DFT results

Zn-doped Σ13 (431)[-111] symmetric tilt GB in fcc Cu, taking the place of copper atoms, 1.02 solute atoms per square nanometre by r²SCAN => nearest-neighbor Zn-Cu distance (shortest) 2.51 Å, zinc solute charge by Bader partitioning 0.31 e, segregation-induced normal expansion of the grain boundary, relative to the undecorated boundary 0.03 Å